First-principles data

Zn(OH)F (Pnma) by r²SCAN+rVV10 -> calculated Eg 3.37 eV; vs experimental value: Zn(OH)F (Pna21): optical gap 3.25 eV (298 K, indirect transition assumed in Tauc analysis, UV-Vis Tauc plot)
Cr₂N (P3̄1m) by DFT (r2SCAN) -> calculated Eg 0.00 eV; vs experimental value: band gap 0 eV (metallic, no gap)